| crystal | symmetry | method | remark | result | experiment |
|---|---|---|---|---|---|
| YSc2Te | Cmcm | r2SCAN | - | Curie Weiss temperature 70 K | - |
| Sc2CoGaC | P4/mmm | r2SCAN | - | Curie Weiss temperature 96 K; fastest magnon speed 53 km/s; slowest magnon speed 37 km/s | - |
| TiCoPtZn | F-43m | r2SCAN | - | Curie Weiss temperature 238 K | - |
| HfMnGe | I4/mmm | r2SCAN | With all its spins parallel, the crystal lies 49 meV per spin above this order in r2SCAN, which is far more than in the model. So its spins don't follow the model, and none of these values can be relied on | Curie Weiss temperature 2670 K | - |
| EuAg2 | Imma | r2SCAN+U | - | Curie Weiss temperature 3.7 K | - |
| ZrMnC | P-62m | r2SCAN | - | Curie Weiss temperature 600 K | - |
| MgMnN2 | R-3m | r2SCAN | - | Curie Weiss temperature -191 K | - |
| KEuCu2Te4 | P4mm | r2SCAN+U | - | Curie Weiss temperature 1.4 K | - |
| CuNi3O6 | Cmmm | r2SCAN | - | Curie Weiss temperature -113 K | - |
| Ti2Cr3Co | R-3m | r2SCAN | - | Curie Weiss temperature -23 K | - |
| Ag3RuBr8 | C222 | r2SCAN | - | Curie Weiss temperature 19 K | - |
| europium dihydride | Pnma | r2SCAN+U | - | Curie Weiss temperature 20 K | Curie-Weiss temperature = 25 K (polycrystal, inverse susceptibility) |